Simulation summary

1. Co-Pt-Cu compound Co4Pt5Cu (space group P4/mmm), +3% equibiaxial strain in (001): DFT-PBEsol (remark: doubtful) magnetocrystalline anisotropy energy (positive for an easy axis) 0.081 meV atom⁻¹, magnetocrystalline anisotropy energy density (positive for an easy axis) 0.972 MJ/m³
2. Fe-In-Cd compound Fe3InCd2 (space group P4/mmm): DFT-PBEsol (remark: doubtful) magnetocrystalline anisotropy energy (positive for an easy axis) -0.177 meV atom⁻¹